Crystal & Symmetry & Case & Functional & Remark & Result \\
\hline
silver magnesium tin selenide (Ag$_{2}$MgSnSe$_{4}$) & I-4, tetragonal & - & r2SCAN+rVV10 and r2SCAN & - & longitudinal e$_{max}$ 0.33 C/m2; piezoelectric coefficient d$_{33}$ maximized over crystal orientation 10.0 pC/N; maximum shear piezoelectric coefficient d 21.0 pC/N; magnitude of the piezoelectric charge constant under hydrostatic pressure 0.0 pC/N; longitudinal g$_{max}$ 109 mV m/N; highest thickness coupling coefficient k_t² 1.6 % \\
sodium palladium selenide (Na$_{2}$PdSe$_{2}$) & Cmc2$_{1}$, orthorhombic & holes & r2SCAN + spin-orbit coupling & The undoped crystal's own electrons and holes change the coefficient by 10 μV/K or more up to 10¹⁹ per cm³ at 900 K, and the second set's often at heavier doping and lower temperature too. Those values, of which some even have their sign reversed, hang on the gap, and on giving electrons and holes the same relaxation time. r2SCAN usually makes a gap too narrow. HSE06 gives these bands a gap of 1.54 eV & thermopower S with 1e+18 carriers/cm³ at 900 K -150 μV K⁻¹; thermopower S with 1e+19 carriers/cm³ at 900 K 507 μV K⁻¹; thermopower S with 1e+20 carriers/cm³ at 900 K 392 μV K⁻¹; thermopower S with 1e+21 carriers/cm³ at 900 K 210 μV K⁻¹ \\